{"compound": "a-InGaZnO4 (low density, 5.53 g/cc)", "system": "Ga atom (bonded to 4 O; 3.65 Å from the defect) at an O vacancy (charge +2; the missing O was bonded to 2 In and 2 Ga; nearest metals In at 2.3 Å, Ga at 2.5 Å, In at 2.6 Å, Ga at 3.0 Å and Ga at 3.3 Å)", "method": "DFT (r2SCAN)", "remark": "such values missed their lab check; a learned potential made the glass", "⁷¹Ga quadrupole coupling C_Q (eQV_zz/h) [MHz]": 22.7, "asymmetry parameter η of the electric field gradient tensor": 0.86}